Simulation summary

With r²SCAN, we obtain for interstitial Rh in amorphous Al3O3N (for q = +1, averaged over cells with only the lowest-energy site of each counted) (remark: this method missed its lab check; a learned potential made the glass) a shortest interatomic distance from Rh of 2.08 Å.

Calculations on a 4-atom Fe cluster on bare wurtzite ZnO(10-10) (unreacted with the surface) with rev-vdW-DF2 (remark: the same calculation in r2SCAN+rVV10 missed its lab check; the flat form isn't level) yield a total energy difference, heaped or upright configuration minus flat-lying configuration of 0.01 eV.

With rev-vdW-DF2, we obtain for the band of the C-C stretch of CH bonded to two C and Ru (mixed with the skeletal bend at Ru bonded to two C and 9 Ru; the 2nd highest in wavenumber of 3 such; one mode per cell) at the reacting site before the step C5H5* → C5H4* + H* (earlier: Cp is adsorbed alone) on clean Ru(0001) (A_cell = 1.0 nm²) a d_avg of the bonds involved in the stretching mode of 1.465 Å.

With PBEsol, we obtain for the band of the Si-O stretch of OH bonded to Si (one mode per cell) at the reacting site after the step O-HfCl(OH)2* + H2O → O-Hf(OH)3* + HCl (earlier: HfCl4 binds at O-H and loses Cl as HCl, then H2O replaces the grafted group's Cl with OH, releasing HCl (twice)) on hydroxylated (101) face of α-cristobalite SiO2 with 4.9 OH nm⁻² present as single silanols (A_cell = 1.6 nm²) (remark: not checked against measurements; the product may have lower forms; rough, from few k-points) an integrated IR absorption intensity per cell, summed over both in-plane polarisations of 130 km/mol.

Calculations on the reaction Mg* + 2 F* + SiCl4(g) → Mg vacancy + MgFCl(g) + SiFCl3(g) at a top Mg atom (originally bonded to 3 O and 3 F) on fluorinated MgO(111), with 13.1 F per nm² (A = 1.22 nm² per surface cell) with rev-vdW-DF2//r2SCAN+rVV10 (remark: r2SCAN+rVV10 missed its lab check on which materials etch) yield an overall reaction energy per atom removed of 5.67 eV.

Calculations on the etch step *AsH + HBr(g) → Br (on 1 Ga) + *AsH-H (HBr splitting its H-Br bond) on GaAs(110) with one OH on each top Ga and one H on each top As (A = 1.35 nm² per surface cell) with r2SCAN+rVV10 (remark: the surface is metastable, as it has a lower form) yield a product-state length of the new As-H bond of 1.50 Å.

With LC-ωPBE-D3(BJ)/SMD//B3LYP-D4 with no outer waters, we obtain for the aqueous speciation reaction [Hf(C5H7O2)(OH)3(H2O)] + C5H8O2 = [Hf(C5H7O2)2(OH)2(H2O)] + H2O (ligand, in any protonation state: acetylacetonate) (remark: not checked against measurements, and ωB97M-V/SMD's mean absolute error on binding constants is 9.3 log units) a logarithmic equilibrium constant log K at 25 °C of 1.0.

With HSE06, we obtain for substitutional Zn on the In site (ZnIn) in bixbyite In2O3 (In site in a shell of 6 O, mean radius 2.19 Å, charge states 0 and -1 with net moments of 1 μB and 0 μB respectively, the 0 state being metastable) (remark: the same atoms are lower as another defect) a generalised configuration coordinate offset ΔQ between the 0 and -1 charge states of 2.50 amu^½ Å and a largest shift in atomic position between the relaxed 0 and -1 charge states of 0.20 Å.

Calculations on the band of the Mo-O stretch of O bonded to Mo (one mode per cell) at the reacting site after the step MoO2Cl2 → MoOCl2* + O* on clean Cu(111) (A_cell = 0.9 nm²) with r2SCAN+rVV10 (remark: not checked against measurements; the product may have lower forms) yield an infrared intensity per cell for polarization perpendicular to the surface of 26 km/mol.

Calculations on a substitutional W dopant (WSi) in Si (-1 charge state, electron spin 1/2, approximately tetragonal (D2d) center) with HSE06 yield a spin population summed over all Si atoms of 0.11 electrons and a spin population summed over all W atoms of 0.89 electrons.

Calculations on a freestanding 0.22-nm-thick (110)-oriented thin film of Ru2Al3 (I4/mmm) (1 monolayer) with PBEsol on rescaled r2SCAN geometries (remark: this method missed its lab check on elements' work functions) yield a work function of 4.72 eV.

With transition-state theory on ωB97M-V//r2SCAN+rVV10, we obtain for the ligand transfer F* + B(CH3)3 → CH3* + BF(CH3)2, which hands CH3 to a top Zr atom (originally bonded to 5 F and 3 O) on fluorinated (-111)-oriented slab of monoclinic ZrO2 with 18.0 × 10¹⁴ fluorine atoms per cm² (A = 1.33 nm² per surface cell) (remark: r2SCAN+rVV10 missed its lab check on barriers; the starting site has a lower form; the surface is metastable, as it has a lower form) a log10 of the rate per vacant site in s⁻¹ for barrier crossing from the gas phase, 1 Torr and 150 °C of -11.8, a log10 of the rate per vacant site in s⁻¹ for barrier crossing from the gas phase, 1 Torr and 250 °C of -9.7, a log10 of the rate per vacant site in s⁻¹ for barrier crossing from the gas phase, 1 Torr and 350 °C of -8.2, a log10 of the rate coefficient in s⁻¹ for crossing the activation barrier from the adsorbed state, 150 °C of -5.2, a log10 of the rate coefficient in s⁻¹ for crossing the activation barrier from the adsorbed state, 250 °C of -2.3 and a log10 of the rate coefficient in s⁻¹ for crossing the activation barrier from the adsorbed state, 350 °C of -0.3.

Calculations on cleavage fracture on a (111) plane decorated with Sc_Al substitutional defects in Al (Fm-3m) (3.63 Sc atoms/nm² (1 per 4 primitive in-plane cells), charge-neutral supercell, cleavage plane between atomic layers 2.30 Å apart, Sc in the crystal prior to cleavage) with r²SCAN (remark: estimated from the stress that remains) yield an out-of-plane expansion at the sheet of 0.21 Å.

Calculations on a Zn atom (bonded to 4 O; 3.32 Å from the defect) (the higher in coupling of 2 such) at an O vacancy holding one H (charge -1; as H on metal; the missing O was bonded to 2 In and 1 Ga; nearest metals Ga at 1.6 Å, In at 1.7 Å, In at 2.4 Å, Zn at 3.3 Å and Zn at 3.7 Å) in amorphous In-Ga-Zn oxide (In:Ga:Zn = 5:1:6) with r²SCAN (remark: such values missed their lab check; a learned potential made the glass; it may ionize in a larger cell; metals trap two of the electrons, and in HSE06 such forms are almost never as stable as charge +1) yield a ⁶⁷Zn quadrupolar coupling constant C_Q of 29.4 MHz and an EFG asymmetry parameter η of 0.24.

Calculations on polar orthorhombic (Pca21) Hf0.5Zr0.5O2 ((101) film at 0% biaxial strain, one quasi-random Hf16Zr16O64 cell, lowest unconstrained path found for polarization reversal in 32 formula units) with PBEsol (remark: not checked against measurements) yield an energy barrier to polarisation reversal, ΔEb of 56.6 meV per formula unit.

With binary-encounter-Bethe (BEB) theory on G0W0 levels//ωB97X-D3(BJ), we obtain for gaseous AlF3(SMe2) (name: (dimethyl sulfide)trifluoroaluminium) (remark: not checked against measurements) an ionization rate constant Kiz for Maxwellian electrons at Te = 2 eV of 1.1e-16 m³/s, an ionization rate constant Kiz for Maxwellian electrons at Te = 3 eV of 1.3e-15 m³/s, an ionization rate constant Kiz for Maxwellian electrons at Te = 5 eV of 1.2e-14 m³/s and an ionization rate constant Kiz for Maxwellian electrons at Te = 10 eV of 8e-14 m³/s.

Calculations on cubic BN (F-43m) containing 2.7×10²¹ cm⁻³ substitutional Sn on B sites (3.12% site fraction) (periodic dopants in the neutral charge state, lattice vectors of the r2SCAN-relaxed undoped host, spin-orbit effects omitted) with r²SCAN (remark: not checked against measurements) yield a v_doped/v_undoped (band velocity at the Fermi surface, supercell folding corrected) of 0.91, a fraction of spectral weight remaining in the unfolded band at the Fermi surface (FS) of 88 %, a Sn contribution to the band at the Fermi level of 9.8 % and a host band weight on the substitution site before doping (at the Fermi surface) of 1.9 %.

Calculations on SiC (F-43m) (under (110)[1-10] shear, all other stress components relaxed) with RPBE yield a τ_true(γ = 21%) of 23.0 GPa, a τ_true(γ = 24.5%) of 25.8 GPa, a τ_true(γ = 28%) of 28.6 GPa, a τ_true(γ = 31.5%) of 31.1 GPa, a τ_true(γ = 35%) of 33.1 GPa and a τ_true(γ = 38.5%) of 34.4 GPa.

Calculations on an O atom (bonded to 1 In and 3 Zn; 3.61 Å from the defect) at interstitial H (charge +1; as a hydroxyl; nearest metals In at 2.6 Å, In at 2.7 Å, In at 2.7 Å, Zn at 2.8 Å and In at 2.9 Å) in amorphous In-Zn oxide (In:Zn = 2:1) with r²SCAN (remark: not checked against measurements; a learned potential made the glass; includes a lasting rearrangement of the glass; without the cell's charged background, about 0.2 eV higher per unit of positive charge; with the core hole its sign may differ) yield an initial-state ΔBE(O 1s) vs. the O mean in the defect-free film of 0.68 eV and an initial-state O 1s core-level shift (CLS) from the same atom's binding energy in the pristine structure of 0.17 eV.

Calculations on substitutional As on the Ga site at the P core of the Lomer edge dislocation in GaP (F-43m) (Burgers vector 1/2⟨110⟩, line along ⟨110⟩, glide plane (001), core structure: 5/7 ring, one defect per 15.4 Å of line) with r²SCAN (remark: this method missed its lab check in Si; may be much too strong, as the cell's other dislocations add to the shear; the crystal between the cell's cores is strongly sheared) yield a defect–dislocation interaction energy at EF = Eg/2 above the VBM, attraction counted as positive, charge 0 at the core and +1 in bulk of 1.21 eV, a segregation energy to the dislocation for charge state +1, sign chosen so that positive means attraction of 0.59 eV, a segregation energy to the dislocation for charge state 0, sign chosen so that positive means attraction of 1.15 eV and a segregation energy to the dislocation for charge state -1, sign chosen so that positive means attraction of 1.98 eV.

With PBEsol, we obtain for an α-In2Se3-type monolayer of AlInS3 (S-Al-S-In-S from the bottom) (the polar form is the one with its fourfold metal below, in a form with sixfold metals and the middle anion centred (AbCaB), on its own relaxed lattice) (remark: not checked against measurements) a ΔE relative to the polar phase of 73.81 meV per 5-atom cell.

Calculations on the band of the symmetric N-H stretch of hydrogen-bonded NH2 bonded to Hf and Si (one mode per cell) at the reacting site after the step N-H* + HfI4 → N-HfI3* + HI on (0001) surface of β-Si3N4 bearing 6.0 NH2 and 6.0 NH per square nanometer (A_cell = 1.5 nm²) with PBEsol (remark: not checked against measurements; the product may have lower forms) yield an infrared intensity per cell for polarization perpendicular to the surface of 0.0 km/mol.

With B3LYP-D4/C-PCM with no outer waters, we obtain for [Ba(NO3)(OH)(H2O)7] in aqueous solution (roughly tricapped trigonal prismatic, singlet, ligand bound by 1 O; ligand, in any protonation state: nitrate) an O-H bond distance (most positive H) of 0.970 Å, a ZPVE of 510.6 kJ mol⁻¹ and a coordination number of Ba of 9.

With ωB97M-V/SMD//B3LYP-D4 with no outer waters, we obtain for the aqueous speciation reaction [Mo(OH)4(H2O)2] + C2H4O2 = [Mo(C2H3O2)(OH)3(H2O)2] + H2O (ligand, in any protonation state: acetate) (remark: not checked against measurements, and ωB97M-V/SMD's mean absolute error on binding constants is 9.3 log units) a logarithmic equilibrium constant log K at 25 °C of 5.3 and a standard reaction free energy ΔG° at 25 °C of -30.3 kJ mol⁻¹.